{"formula": "LaSnSe", "sg": "I4/mmm", "case": "(100) face, 6.3 Å thick layer", "xc": "HSE06", "calculated E_gap [eV]": 0.00}